Measurements on Na3SbO4 (phase not stated) find a formation enthalpy of -352 kcal/mol (298 K). Within PBEsol, tetragonal Na3SbO4 (No. 91) is found to have an energy of formation of -1.69 eV/atom.
Within MS0, Cs2NaMnH6 (P-3m1) (remark: doubtful: it includes the strain energy of another functional's geometry) is found to have an energy of formation of -0.31 eV/atom.
tetragonal Ti2MoGa2 (No. 127) was studied in PBEsol, where its energy of formation equals -0.39 eV/atom.
Experimentally, Pb3O4 (P42/mbc) has a formation enthalpy of -735.2 kJ/mol (red, 298 K). minium (Pb3O4) was studied in HSE06, where its energy of formation equals -0.97 eV/atom.
Within HSE06, monoclinic W5Mo (No. 12) (remark: doubtful: it includes the strain energy of another functional's geometry) is found to have an energy of formation of 0.00 eV/atom.
Within MACE-MPA-0 (machine-learned potential), tetragonal LaCuGa3 (No. 107) is found to have an energy of formation of -0.57 eV/atom.
Within HSE06, tetragonal V5GaGe2 (No. 140) (remark: doubtful: it includes the strain energy of another functional's geometry) is found to have an energy of formation of -0.42 eV/atom.
orthorhombic BaPb2 (No. 62) was studied in HSE06, where its energy of formation equals -0.55 eV/atom.
orthorhombic SrCaInN (No. 63) was studied in MS-PBEl (remark: doubtful: it includes the strain energy of another functional's geometry), where its energy of formation equals -0.56 eV/atom.
rhombohedral YAu4Zn3 (No. 166) was studied in r²SCAN (remark: doubtful: it includes the strain energy of another functional's geometry), where its energy of formation equals -0.46 eV/atom.
CsRbMgCrH6 (P3m1) was studied in r²SCAN, where its energy of formation equals -0.26 eV/atom.
Within HSE06, Ge2Si (Cmc21) is found to have an energy of formation of 0.02 eV/atom.